Computed values

HSE (25% exact exchange in Si, 33% in Ge) defect energies with mass action run on Ge, doped with 10^19.85 cm⁻³ Ga, grown at 900 °C (remark: in holes, at the solubility limit) finished: log10 of the doping limit per cm³ = 20.72
VASP (PBEsol with hybrid band edges) run on GaAs:Be (N_Be = 10^18.45 cm⁻³, T_growth = 600 °C, anion share = 1) (remark: in holes, at the solubility limit) finished: log10 of the doping limit per cm³ = 19.28